Calculated properties

Calculations on a neutral calcium-on-platinum antisite (Ca_Pt) (site 1 of 2) in CaPt2 in P6_3/mmc (36-atom host supercell, Pt-rich regime) with r2SCAN yield a defect formation enthalpy ΔHf of 3.43 eV.

With BLYP, we obtain for a neutral missing cadmium atom (V_Cd) (site 6 of 6) in CdS in P1 (36-atom host supercell, Cd-rich regime) (remark: doubtful: it includes the strain energy of another functional's geometry) a defect formation enthalpy ΔHf of 3.32 eV.

With PBEsol, we obtain for a neutral missing magnesium atom (Va_Mg) (site 1 of 3) in CaMg6VO8 in P4/mmm (32-atom supercell, referenced to the pure elements) a defect formation enthalpy ΔHf of 3.83 eV.

With optPBE-vdW, we obtain for a neutral Sc vacancy in MgSc2Pt2 in P4/mbm (30-atom cell, from the pure elements) (remark: doubtful: it includes the strain energy of another functional's geometry) a defect formation enthalpy ΔHf of 2.86 eV.

Calculations on a neutral missing scandium atom (V_Sc) (next to 11 Sc and 1 Ta) in Sc8Ta in I4/mmm (27-atom host supercell, Ta-rich regime) with PET-OMat-S (machine-learned potential) yield a defect formation enthalpy ΔHf of 1.62 eV.

With SevenNet-l3i5 (machine-learned potential), we obtain for a neutral O vacancy (site 2 of 2) in Ba5LaO6 in C2/m (36-atom cell, from the pure elements) a defect formation enthalpy ΔHf of 6.76 eV.

Calculations on a neutral nickel-on-palladium antisite (Ni_Pd) (next to 2 Ag, 2 Ni and 8 Pd) in Pd6NiAg in P4/mmm (32-atom supercell, referenced to the pure elements) with HSE06 (remark: doubtful: it includes the strain energy of another functional's geometry) yield a defect formation enthalpy ΔHf of -0.99 eV.

Calculations on a neutral V vacancy in VMoMn4 in F-43m (24-atom cell, from the pure elements) with MACE-MPA-0 (machine-learned potential) yield a defect formation enthalpy ΔHf of 3.54 eV.

With SevenNet-0 (machine-learned potential), we obtain for a neutral Co-on-Fe antisite (next to 4 Fe, 4 Mn and 4 Ni) in MnFe4CoNi2 in P2/m (32-atom cell, from the pure elements) a defect formation enthalpy ΔHf of -0.44 eV.

Calculations on a neutral missing phosphorus atom (V_P) in Hf4GePN2 in P-6m2 (32-atom supercell, referenced to the pure elements) with MACE-MPA-0 (machine-learned potential) yield a defect formation enthalpy ΔHf of 2.73 eV.

Calculations on a neutral S vacancy (site 2 of 4) in Bi5S7 in C2/m (36-atom cell, S-rich) with BEEF-vdW (remark: doubtful: it includes the strain energy of another functional's geometry) yield a defect formation enthalpy ΔHf of 0.66 eV.

Calculations on a neutral missing lanthanum atom (V_La) in La2ScPd4Si3 in P-4m2 (30-atom supercell, referenced to the pure elements) with r²SCAN+SOC (remark: doubtful: it includes the strain energy of another functional's geometry) yield a defect formation enthalpy ΔHf of 3.85 eV.

Calculations on a neutral gallium-on-magnesium antisite (Ga_Mg) in MgPd2Ga in P4/mmm (32-atom supercell, referenced to the pure elements) with PET-MAD-S 1.6 (machine-learned potential) yield a defect formation enthalpy ΔHf of 0.43 eV.

With SevenNet-0 (machine-learned potential), we obtain for a neutral Te-on-S antisite (site 2 of 2) in Zn4S3Te in P-4m2 (32-atom cell, from the pure elements) a defect formation enthalpy ΔHf of 1.08 eV.

With PET-OMAD-S (machine-learned potential), we obtain for a neutral missing niobium atom (V_Nb) in Cs2NbBr2I4 in I4/mmm (36-atom supercell, referenced to the pure elements) a defect formation enthalpy ΔHf of 3.68 eV.

With SevenNet-0 (machine-learned potential), we obtain for a neutral Se-on-Sn antisite in Ag3SnSe3 in R-3 (28-atom cell, from the pure elements) a defect formation enthalpy ΔHf of 1.61 eV.